{"compound": "1T-tin diselenide", "system": "two-dimensional crystal, 3-layer stack", "method": "LDA", "valence band maximum below the vacuum level [eV]": 6.01}
{"compound": "MgZnSnO4", "space_group": "Imma", "method": "r2SCAN+D3(BJ)-ATM", "bulk elastic modulus [GPa]": 169}
{"compound": "orthorhombic ordered Sn0.5Ge0.5N", "space_group": "Ima2", "system": "(010) face, slab thickness = 11.5 Å", "method": "HSE06+D3(BJ)", "electron affinity χ [eV]": 3.56}
{"compound": "dolomite-type SrB2SnO6", "space_group": "R-3", "system": "Bi substituting for Sn, 1 in 4", "method": "PET-OMat-S (machine-learned potential)", "substitution energy E_sub [eV]": 2.38}